Computed values

PBE gives FeCoB2 (space group I-4m2, No. 119) a DOS near EF (about ±0.2 eV) of 0.519 states/eV per atom, a near-EF spin polarization of -46.95 % and a maximum local spin moment of 1.622 μB.
rigid-ion Morse (force field) gives Zr3TiO8 (space group I-42m, No. 121) a mean atomic volume of 11.2 Å3/atom.